Calculated properties

According to r2SCAN+rVV10, a surface O atom (bonded to 2 Hf, and to Si of the adsorbate; 0.1 Å above the adsorbate-free surface's top heavy atom) beside reacted SiCl4 (split into Cl3Si (on Hf and O) and Cl (on Hf)) on bare monoclinic HfO2(-111) (coverage 0.76 per nm²) (remark: other products may be lower) has a distance from O to its nearest bonded Hf neighbour of 2.19 Å, a longest O–Hf bond of 2.27 Å and an O–Si bond length to the adsorbate of 1.59 Å.